At the DFT-r2SCAN level, carbon-doped GaSb (F-43m) with a dopant concentration of 2.7×10²⁰ atoms/cm³ (1.56% of the gallium replaced) (neutral dopants in a periodic supercell, undoped r2SCAN+rVV10 lattice parameters) (remark: not checked against measurements) shows a computed lattice-strain contribution to the doping-induced band gap change of 0.047 eV.